First-principles data

| formula | space group | case | theory | remark | ⁹¹Zr dipolar hyperfine term T (A∥ = a_iso + 2T) [MHz] |
|---|---|---|---|---|---|
| monoclinic ZrO2 | P21/c | Sc on Zr's site next to Y on Zr's site, charge -1, spin 1/2, about C1 symmetry, nucleus: Zr with 7 O at 2.06 to 2.29 Å, 4.88 Å from the atom with the most spin | HSE06 | this charge is never the stable one; the isotropic part lacks core polarization | -0.45 |
| HfZrO4 | Pc | F on O's site next to W on Hf's site, polar orthorhombic phase, Hf and Zr in alternate (001) planes, charge 0, spin 3/2, on the O site with 2 Hf and 1 Zr at a mean 2.11 Å, about C1 symmetry, nucleus: Zr with 7 O at 2.04 to 2.29 Å, 3.42 Å from the atom with the most spin | r2SCAN on HSE06 geometries | hardly checked against measurements for such a metal; the isotropic part lacks core polarization; in a test radical the isotropic part was over 25% off the all-electron value | -0.27 |